{"compound": "In4Se3S", "space_group": "P3m1", "system": "neutral S-on-Se antisite (site 2 of 3), 32-atom cell, from the pure elements", "method": "PBE+D3(BJ)", "formation energy E_f [eV]": -0.22}
{"compound": "HfN3TiZr", "space_group": "No. 156", "system": "neutral V_Zr, 24-atom cell, μi = μi(pure element)", "method": "DFT (PBEsol)", "formation energy E_f [eV]": 3.13}
{"compound": "Cd3SeTe2", "space_group": "No. 5", "system": "neutral Te_Cd (next to 2 Se and 2 Te), 24-atom cell, μi = μi(pure element)", "method": "PET-OMat-S (machine-learned potential)", "formation energy E_f [eV]": 1.75}
{"compound": "zinc-blende GeSi", "system": "neutral Si_Ge, 32-atom host supercell, Ge-rich regime", "method": "r2SCAN+rVV10", "formation energy E_f [eV]": -0.05}